Simulation summary

When B11 TiAg (space group P4/nmm) (+0.8% uniaxial deformation along [110]) is calculated with r²SCAN (remark: without LO-TO splitting), the highest zone-center phonon is 301 cm⁻¹.